Calculated properties

compound  case  functional  remark  mean energy of the lowest minority-spin V d level in the conduction band above the valence band edge [eV]  bottom of the lowest-lying minority-spin vanadium d band in the conduction band above the valence-band edge [eV]  E_top − E_VBM of the lowest minority-spin V d resonance in the conduction band [eV]  occupancy of the lowest-energy minority-spin V d-like state in the CB [%]  share on V of the lowest minority-spin V d level in the conduction band [%]
InGaZnO4 (space group R3m) doped with 1.4×10²¹ cm⁻³ V on 11.1% of the Ga sites  crystalline, Ga and Zn in distinct layers, ordered neutral dopants, lattice constants fixed at pristine r2SCAN values, dopant site symmetry m, SOC neglected  r2SCAN  not checked against measurements; another form is close in energy, and other methods may prefer it  4.26  4.03  4.35  0.0  69
β-Ga2O3 (C2/m) with V on 4.17% of the Ga sites (1.6×10²¹ cm⁻³)  periodic array of neutral dopants, site beside 6 O, at the undoped r2SCAN lattice, site symmetry m, no spin-orbit coupling  TASK on r²SCAN geometries  not checked against measurements  5.54  5.46  5.70  0.0  86